First-principles data

Task: estimate the r²SCAN+rVV10 result for polar orthorhombic (Pca21) HfO2 with La on 12.5% of the cation sites and Mo on 6.25% of the cation sites (stress-free, one quasi-random Hf26La4Mo2O64 cell) (remark: not checked against measurements).
Answer: orientationally averaged ε$_∞$ 4.90

Task: estimate the DD-r²SCAN result for $\mathrm{Os_{Mg}}$ in cubic MgO (Fm$\bar{3}$m, cubic) (spin magnetic moments of 1 and 0 μB in charge states +1 and 0, respectively) (remark: the carrier changes its orbital on the way; from an extrapolated curve; such barriers missed their lab check, and real ones can be far lower).
Answer: classical activation energy for hole capture at charge 0, from the CC diagram 2.26 eV

Task: estimate the hybrid DFT (HSE06) result for the $\mathrm{N_{O}}$–$\mathrm{Cu_{Zn}}$ pair in wurtzite OZn (P6$_3$mc, hexagonal) (charge -1, spin 1/2, about C3v symmetry, nucleus: N with 1 Cu at 1.87 Å and 3 Zn at 1.92 Å, part of the defect, 1.87 Å from the atom with the most spin).
Answer: site-projected net spin of p character (PAW sphere) 0.119 electrons

Q: What does DFT (r2SCAN) give for the $\mathrm{V_{C}}$–$\mathrm{B_{Si}}$ pair in 4H-CSi (4H polytype, charge 0, Cs symmetry, local vibrational mode: the highest of 2, mostly of atoms other than the defect's B, in a phonon gap)?
A: The higher of the kinetic energy distribution (KED) fractions for the 2 carbon atoms 1.64 Å from the defect's boron is 0.27, the fraction of the mode's kinetic energy on a C atom 1.64 Å from the defect's B atom (smaller fraction of 2 such atoms) is 0.22, the squared amplitude of the normalized mass-weighted eigenvector on a nearby C atom (larger value of 2 such atoms) is 0.10, the mode kinetic energy fraction on the smaller contributor of 2 nearby C atoms is 0.06, the fractional contribution to the mode kinetic energy from a C neighbour 1.65 Å away from the B of the defect is 0.04 and the fraction of the mode's kinetic energy localized on the defect's B atom is 0.03.

Q: What does DD-PBE0 on HSE06 geometries give for the $\mathrm{Ca_{Al}}$–$\mathrm{Ca_{Al}}$ pair in 2H-AlN (charge -1, spin 1/2, about Cs symmetry, nucleus: N with 4 Al at 1.88 to 1.91 Å, 2.89 Å from the atom with the most spin, mean of 2 alike)?
A: The ¹⁴N Fermi contact hyperfine constant is 1.11 MHz, the dipolar hyperfine coupling T of ¹⁴N (A∥ = A$_{iso}$ + 2T) is 1.09 MHz, the ¹⁴N NQCC is -0.31 MHz and the local spin population from Voronoi analysis is 0.016 electrons.

Task: estimate the harmonic transition-state theory on RPBE//rev-vdW-DF2 result for the reaction NiCp(NO)* → Ni(Cp)* + NO* on Si-terminated NiSi2(111) precovered with 7.8 Cl per nm² (cell cross-section 1.15 nm^2) (remark: the surface itself rearranges; the layer rearranges into a higher form than its reference, and a lower one may exist; any barrier to entering the layer is left out; only an estimate, as no saddle converged; may be too fast, as any rise to the separated fragments isn't counted).
Answer: base-10 logarithm of the reaction probability per incident gas molecule at 300 °C, if not blocked by the layer -32.1

Task: estimate the RPBE at r²SCAN's lattice result for the $\mathrm{Ca_{Y}}$–$\mathrm{Al_{Y}}$ pair in C-type O$_3$Y$_2$ (charge -1, C1 symmetry, atom: the defect's Al, with 4 O as neighbours).
Answer: Einstein wavenumber ν̃_E in the stiffest direction with the remaining atoms held fixed 428 cm^-1

Q: What does rev-vdW-DF2 give for the reaction Al(hfac)(a) → Al(a) + hfac(a) on Rh(100) (hfac: hexafluoroacetylacetonate) (remark: this method puts whole depositions too far uphill)?
A: The surface reaction energy ΔE, each adsorbate in its own cell is 0.38 eV.